Calculated properties

compound, space group, case, theory, remark, result
gas-phase ligand exchange TiH2CpCl + SiH4 → TiH3Cp + SiH3Cl, -, -, collision-limit rate theory on PBE0-D3(BJ)//ωB97X-D3(BJ), "not checked against measurements; no saddle was found, and the real rate may be far lower; one step's saddle wasn't found in DFT", "log10 of an upper bound on the rate constant in cm³ molecule⁻¹ s⁻¹ (100 °C, high-pressure limit) -26.8; log10 of an upper bound on the rate constant in cm³ molecule⁻¹ s⁻¹ (200 °C, high-pressure limit) -22.8; log10 of an upper bound on the rate constant in cm³ molecule⁻¹ s⁻¹ (300 °C, high-pressure limit) -20.2; log10 of an upper bound on the rate constant in cm³ molecule⁻¹ s⁻¹ (400 °C, high-pressure limit) -18.3"
zinc-blende ZnS, -, "substitutional N on the S site (NS), charge -1, Td symmetry, local vibrational mode: the highest of 2, 3-fold degenerate", r2SCAN meta-GGA, -, "share of the mode's kinetic energy (on the defect's N) 0.91; share of the mode's kinetic energy (on a Zn 1.96 Å from the defect's N, the highest in share of 3 such) 0.02; share of the mode's kinetic energy (on a Zn 1.96 Å from the defect's N, the 2nd highest in share of 3 such) 0.02; share of the mode's kinetic energy (on a Zn 1.96 Å from the defect's N, the 3rd highest in share of 3 such) 0.02"
α-cristobalite SiO2(101) with 4.9 single silanols per nm², -, "Si atom (in C4H12NO3Si; bonded to H, O and N, and to O of the surface) of the adsorbed product of the step O-SiH2(NEt2)* + O3 → O-SiH(NEt2)(OOOH)* (earlier: SiH2(NEt2)2 binds at O-H and loses NEt2 as HNEt2), coverage 0.61 per nm²", PBEsol ΔSCF on r2SCAN+rVV10 geometries, not checked against measurements; the product may have lower forms, core-level Si 2p3/2 binding-energy shift (relative to Si bonded to 2 H and 2 N in gaseous SiH2(NEt2)2) 1.66 eV
clean InN(0001)-(2×2) with In adatoms, -, "reaction NH2N(CH3)2(g) → NH2* + N(CH3)2* (dissociative adsorption; NH2 goes to the In rest atom and N(CH3)2 to the In adatom) at an adatom and the nearest rest atom (bare In and bare In), slab model with a 1.30 nm² lateral cell", RPBE//r2SCAN+rVV10, not checked against measurements; its electronic state is in doubt; the surface has already gained unpaired spins, adsorption energy before reaction (negative if bound) -0.46 eV
Al4Sb3As, P-43m, "Pt on Al's site, an ordered alloy", HSE06 hybrid DFT, "spin-orbit coupling matters here, and is left out; less sure for a partly filled d or f shell", transition level above valence band (+1/0) 0.35 eV; transition level below conduction band (+1/0) 1.07 eV; transition level above valence band (0/-1) 0.74 eV; transition level below conduction band (0/-1) 0.69 eV
an O vacancy with 2 N in place of 2 O beside it near the interface of amorphous HfO2 on monolayer WS2, -, 1.1 Å into the amorphous HfO2 from interface 1, TASK, one site in one model; involves a charge at which two N have bonded as N2 or its anion; the defect moves or rebonds away from this site; includes a wider rearrangement of the stack; the same calculation in HSE06 missed its lab check, transition level above valence band of monolayer WS2 (+6/+5) 1.25 eV; transition level above valence band of monolayer WS2 (+5/0) 1.19 eV
the gas-phase protolysis MoCl2F2 + HF → MoClF3 + HCl, -, -, ωB97X-D3(BJ), -, reaction entropy at 298 K and 1 bar 0.9 J/(mol K); zero-point contribution to the reaction enthalpy -4.6 kJ/mol
hydrogenated amorphous silicon nitride (SiN:H) with 20% H (modelled as Si44N62H26), -, "one N2 molecule, at one cell's bottleneck, in a ring of 10 Si and 10 N atoms, centred 1.68 Å from the nearest atom of the undisturbed glass, closest contact N to H 2.06 Å", rev-vdW-DF2 on r2SCAN+rVV10 geometries, "not checked against measurements; the glass is a bond-switching model; for the intact gas, which may also react with the glass", "barrier to permeation (highest point of the easiest path through the glass, relative to the free gas) 1.36 eV; barrier to diffusion (highest point of the easiest path through the glass, relative to the lowest site) 1.74 eV"
"AlN(0001), with three F for every four top Al atoms", -, "surface F atom (bonded to H and Al; donating an H bond to Br; level with the adsorbate-free surface's top heavy atom) beside reacted HBr (split into Br (on Al) and H (on F)), coverage 1.00 per nm²", r2SCAN+rVV10, the slab has an unscreened polarization field; other products may be lower, bond length F-H 1.05 Å; bond length F-Al 1.82 Å; hydrogen-bond length from H to its acceptor (donated to Br) 1.84 Å
the reaction Rh(CH2CHCHCH2)(Cp)* → Rh(CH2CHCCH2)(Cp)* + H* on Rh(111) precovered with 7.6 CO per nm², -, 1.57 nm² cell, harmonic transition-state theory on rev-vdW-DF2, "this method missed its lab check on clean surfaces' barriers; may be too fast, as any rise to the separated fragments isn't counted", "log10 of the reaction probability per collision from the gas (300 °C, if the layer doesn't block it) 0.0"
adsorbate-free hexagonal La2O3(0001), -, "O atom (in CHO2; bonded to C, and to La of the surface; accepting an H bond from O) of reacted HCOOH (split into CHO2 (on La) and H (on O)), θ = 0.83 nm⁻²", HSE06 ΔSCF on r2SCAN+rVV10 geometries, "not checked against measurements; other products may be lower; a little less sure, as it converged slowly", core-level O 1s binding-energy shift (relative to O bonded to C in gaseous HCOOH) -2.48 eV
reaction Mo((CH3)3CN)2(N(CH3)2)2* → Mo((CH3)3CN)2(N(CH3)2)* + N(CH3)2* on Si-terminated tetragonal MoSi2(112) precovered with 2.4 N(CH3)2 per nm², -, slab area 1.65 × 10⁻¹⁴ cm² per cell, harmonic transition-state theory on rev-vdW-DF2, "this method missed its lab check on clean surfaces' barriers; the surface itself rearranges; the layer rearranges into a higher form than its reference, and a lower one may exist; may be too fast, as any rise to the separated fragments isn't counted", "log10 of the forward rate constant in s⁻¹ (200 °C) 2.4; log10 of the forward rate constant in s⁻¹ (300 °C) 4.1; log10 of the forward rate constant in s⁻¹ (400 °C) 5.3; log10 of the reaction probability per collision from the gas (300 °C, if the layer doesn't block it) -1.6"